Crystal	Case	Theory	Remark	Result
SbCl$_{3}$/α-cristobalite SiO$_{2}$(101), single-silanol density 4.9 nm⁻²	undissociated, 0.61 molecules/nm²	RPBE-D3//r2SCAN+rVV10	the same calculation in r2SCAN+rVV10 missed its lab check	binding energy to the surface (negative if bound) -0.51 eV
amorphous InGaZnO4 of low density (5.24 g/cm³)	O atom (bonded to 1 In, 1 Ga and 2 Zn; 3.55 Å from the defect) at an O vacancy (charge +2; the missing O was bonded to 1 Ga and 2 Zn; nearest metals Zn at 2.1 Å, Zn at 3.1 Å, Zn at 3.3 Å, Zn at 3.4 Å and In at 3.4 Å)	HSE06 on r2SCAN geometries	such values missed their lab check; a learned potential made the glass; includes a lasting rearrangement of the glass	¹⁷O NMR quadrupolar coupling parameter C_Q 4.59 MHz